{"compound": "Mn5Co6Ga", "space_group": "Cmmm", "method": "r2SCAN meta-GGA", "shear modulus G [GPa]": 121, "elastic modulus [GPa]": 303}